Calculated properties

| Formula | Symmetry | Case | Theory | Remark | Result |
|---|---|---|---|---|---|
| delafossite PtCoO2 | - | point defect Ag_Pt, 1 in every 7 substituted | r2SCAN | - | lattice parameter a 2.826 Å; c 17.91 Å; ⟨d⟩ from the doped site to its 2 NNs 2.100 Å; per-atom volume change ΔV/V0 1.003 % |
| iron indium gallium boride (Fe6InGaB) | P-6 | - | PET-OMat-S (machine-learned potential) | - | ΔHf -0.03 eV/atom |
| zinc rhenium fluoride (ZnReF6) | R-3 | (11-20) surface plane, 5.2 Å thick film | HSE06 | - | surface energy per unit area 0.74 J/m2 |
| ordered Zr0.5Ti0.5GeO4 | I-4 | - | MACE-MPA-0 (machine-learned potential) | - | bulk modulus B0 189 GPa |
| MgYPd2 intermetallic | P4/mmm | (110) surface plane, 7.1 Å thick film | PBEsol | - | vacuum work function 3.71 eV |
| MnCo3Ga2 intermetallic | P-3m1 | neutral point defect Co_Ga (site 1 of 3), supercell of 36 atoms | PBEsol+DMFT | - | maximum PM-phase persistent d-shell moment 3.346 μB; largest instantaneous d-shell moment m_inst 3.546 μB |
| SrAu2Al2 intermetallic | P4/nmm | (100) surface plane, 4.4 Å thick film | N12 | - | vacuum work function 3.02 eV |
| Ti2Co2NiSi4 | P-3m1 | Cu substituting for Co, 12.5% Cu | r2SCAN | - | lattice parameter a 3.826 Å; c 9.805 Å; ⟨d⟩ from the doped site to its 8 NNs 2.436 Å; per-atom volume change ΔV/V0 0.807 % |
| W5Ir4Ni | P4/mmm | (101) surface, 10.8 Å film | HSE06 | - | density of states within about 0.2 eV of the Fermi energy 0.526 states/eV per atom |
| Ru3RhPt2 intermetallic | P3m1 | - | PBEsol | - | density of states within about 0.2 eV of the Fermi energy 1.091 states/eV per atom; modulus of rigidity (Hill average) 111.8 GPa; Young's modulus (Voigt–Reuss–Hill average) 299.6 GPa; c11 547.0 GPa; c12 208.1 GPa; c13 194.3 GPa |
| ordered Zr0.5Ti0.5PtSi | Pmc21 | point defect Cu_Pt (next to 2 Pt, 4 Si, 4 Ti and 2 Zr), 1 in every 8 substituted | r2SCAN | - | density of states within about 0.4 eV of the Fermi energy 0.398 states/eV per atom |
| Mg6Pt5Ag intermetallic | P2/m | (001) surface plane, 6.8 Å thick film | BLYP | - | vacuum work function 3.60 eV |
| Cd4SSe3 | Amm2 | - | r2SCAN | - | calculated widest DOS gap near the Fermi level EF 1.085 eV; calculated HOMO-LUMO energy gap ΔEHL 1.085 eV |
| barium thorium copper sulfide (Ba2ThCu2S5) | C2/m | (010) surface plane, 8.1 Å thick film | N12 | doubtful: it includes the strain energy of another functional's geometry | surface energy per unit area 0.63 J/m2 |
| Ag2CdGeSe2Te2 | C2 | - | r2SCAN | - | calculated widest DOS gap near the Fermi level EF 0.268 eV; calculated HOMO-LUMO energy gap ΔEHL 0.268 eV |
| ordered PtS0.75Se1.25 | - | point defect Bi_Pt (site 4 of 4) in a sheet, 8.33% Bi-doped | vdW-DF2 | doubtful | CBM depth below vacuum 5.15 eV |
| ordered Hf0.75Ti0.25As | P3m1 | point defect Zr_Ti, 1 in every 4 substituted | r2SCAN | - | density of states within about 0.4 eV of the Fermi energy 0.356 states/eV per atom |
| Co3Pt4Cu | P4/mmm | - | EAM (force field) | - | average volume per atom 12.9 Å³ per atom |
| MgLa2GeO6 | R-3 | point defect Re_Ge, 1 in every 4 substituted | B3LYP | doubtful: differences from other cells or methods may come from unequal k-meshes, smearings or other settings | largest local spin magnetic moment μ_spin 1.687 μB |
| Ir2Rh3 intermetallic | P21/m | (010) surface plane, 5.7 Å thick film | r2SCAN+SOC | doubtful: it includes the strain energy of another functional's geometry | surface energy per unit area 2.83 J/m2 |
| magnesium lanthanum iridium germanide (MgLaIr2Ge2) | P-3m1 | (10-10) surface plane, 3.7 Å thick film | PBEsol | - | surface energy per unit area 1.50 J/m2 |
| CaLa2Pt2 intermetallic | P4/mbm | (100) surface plane, 7.9 Å thick film | r2SCAN | - | density of states within about 0.2 eV of the Fermi energy 0.914 states/eV per atom |
| Rb2LiCoCl6 | P-3m1 | neutral O interstitial, 30-atom cell | B1WC | - | calculated widest DOS gap near the Fermi level EF 2.844 eV; calculated HOMO-LUMO energy gap ΔEHL 2.844 eV |
| Sb2SeS2 | - | 2D form | PBEsol | - | avg. NN distance rNN 2.551 Å; thickness t measured between outermost atomic centres 5.500 Å; lattice parameter a 3.870 Å; lattice constant b 10.47 Å; mean nearest-neighbor distance dNN(S) 2.503 Å; mean nearest-neighbor distance dNN(Se) 2.742 Å |
| AgCu2PSe4(100) | I-42m | 8.6 Å thick film | SevenNet-l3i5 (machine-learned potential) | - | surface energy per unit area 0.32 J/m2 |
| strontium rhenium oxide (SrReO3) | C2/m | (110) surface plane, 15.6 Å thick film | HSE06 | - | calculated min. direct gap 1.899 eV |
| BiSbSe2Te | R3m | sheet, 1 layer | PBEsol+D3 | - | average electron effective mass 0.10 m_e |
| TiTaCo2 intermetallic | P4/mmm | neutral point defect V_Ta, supercell of 32 atoms | r2SCAN+rVV10 | - | density of states within about 0.4 eV of the Fermi energy 0.918 states/eV per atom |
| ordered LiAl0.5Ga0.5Se0.5Te1.5 | P1 | - | PBEsol | - | mean nearest-neighbour (NN) distance of gallium for a coordination number of 4 2.576 Å |
| CrZn4 intermetallic | I4/m | - | r2SCAN+rVV10 | - | density of states within about 0.2 eV of the Fermi energy 0.276 states/eV per atom; electron spin polarization in an energy window around EF -13.96 %; largest local spin magnetic moment μ_spin 3.712 μB |
| ordered LaNi2In0.5Ga1.5 | P-4m2 | neutral point defect Ga_La, supercell of 30 atoms | optPBE-vdW | - | density of states within about 0.4 eV of the Fermi energy 0.710 states/eV per atom |
| NiAs-type SnCu | - | point defect Sc_Sn, 1 in every 16 substituted | r2SCAN | - | density of states within about 0.4 eV of the Fermi energy 0.338 states/eV per atom |